DFT results

Calculations on hexagonal Ca₃AuGa₃Ge₂ (P6̄2m) with DFT-r2SCAN yield a heat of formation of -0.66 eV per atom.
Calculations on monoclinic Mg₈PtSi₂ (C2/m) with DFT-r2SCAN yield a heat of formation of -0.25 eV per atom.
Calculations on tetragonal BaAg₆Bi₂ (P4/mmm) with r2SCAN+rVV10 yield a heat of formation of -0.21 eV per atom.
Calculations on monoclinic Ba₂(C₂HO₄)₂(C₂O₄)·2H₂O (P2₁/c) with r2SCAN+rVV10 yield a heat of formation of -1.55 eV per atom.
Calculations on hexagonal Ni₆Sn₂P (P6̄2m) with DFT-r2SCAN yield a heat of formation of -0.25 eV per atom.
With r2SCAN+U, we obtain for orthorhombic Rb₂CuCoF₆ (Cmmm) a heat of formation of -2.52 eV per atom.
Calculations on Mg2Ga2Se4S (P-3m1) with r2SCAN+rVV10 yield a heat of formation of -1.08 eV per atom.
Calculations on Yb7Ni4Sn13 (P4/m) with DFT-r2SCAN yield a heat of formation of -0.56 eV per atom.
With DFT-r2SCAN, we obtain for tetragonal WNi₉Si₂ (P4/mmm) a heat of formation of -0.27 eV per atom.
Calculations on C8H14ClGaN6S2 (P-1) with r2SCAN+rVV10 yield a heat of formation of -0.15 eV per atom.
With r2SCAN+U, we obtain for Ba3SrU2O9 (C2) a heat of formation of -3.43 eV per atom.
Calculations on monoclinic Ti₂CoRhAs₂ (Pm) with DFT-r2SCAN yield a heat of formation of -0.92 eV per atom.
Calculations on tetragonal K₂RaNb₂O₇ (I4/mmm) with DFT-r2SCAN yield a heat of formation of -2.82 eV per atom.
Calculations on hexagonal K₅Ni₃N₃ (P6̄2m) with DFT-r2SCAN yield a heat of formation of -0.15 eV per atom.
Calculations on tetragonal Ba₃SrBr₈ (I4/mmm) with r2SCAN+rVV10 yield a heat of formation of -2.50 eV per atom.
With DFT-r2SCAN, we obtain for La2Ru2Ge (C2/c) a heat of formation of -0.50 eV per atom.